Calculated properties

Within RPBE, Pd_6/θ-TaN(0001)-Ta (clean surface, Ta-terminated) (unreacted with the surface) (remark: the same calculation in r2SCAN+rVV10 missed its lab check; a larger cell may hold a lower, longer shape) is found to have an energy of the heaped or upright form less the flat-lying form of 2.14 eV.

Cu3 cluster on freestanding monolayer MoS2 with one in 16 top S atoms missing (unreacted with the surface) was studied in GGA-PBEsol (remark: the same calculation in r2SCAN+rVV10 missed its lab check), where its energy of the heaped or upright form less the flat-lying form equals 0.22 eV.

Co_6/O-TiN(111) (full O layer on the next N sites) (unreacted with the surface) was studied in r2SCAN+rVV10 (remark: this method missed its lab check; an idealized termination), where its energy of the heaped or upright form less the flat-lying form equals -0.51 eV.

Within GGA-PBEsol, a 5-atom Mo cluster on bare GaN(10-10) (unreacted with the surface) (remark: the same calculation in r2SCAN+rVV10 missed its lab check) is found to have an energy of the heaped or upright form less the flat-lying form of 0.65 eV.

4-atom Ag nucleus on a Ti(0001) substrate (unreacted with the surface) was studied in r2SCAN+rVV10 (remark: this method missed its lab check; a larger cell may hold a lower, longer shape; the slab's magnetism may be an artefact), where its energy of the heaped or upright form less the flat-lying form equals 1.12 eV.

Within GGA-PBEsol, Ir_5 cluster on the clean α-Al2O3(0001) surface (unreacted with the surface) (remark: the same calculation in r2SCAN+rVV10 missed its lab check; the flat form isn't level) is found to have an energy of the heaped or upright form less the flat-lying form of -0.16 eV.

Within GGA-PBEsol, a 4-atom Ru cluster on clean beta-phase Mo2N(001) (unreacted with the surface) (remark: the same calculation in r2SCAN+rVV10 missed its lab check; rests on an intact structure that is metastable against reacting with the surface) is found to have an energy of the heaped or upright form less the flat-lying form of 0.73 eV.

Within r2SCAN+rVV10, Cu_5 supported on the 0.5 ML (2×1) phase of O chemisorbed in the threefold hollows of W(110) (unreacted with the surface) (remark: this method missed its lab check; a larger cell may hold a lower, longer shape; rests on an intact structure that is metastable against reacting with the surface) is found to have an energy of the heaped or upright form less the flat-lying form of 0.22 eV.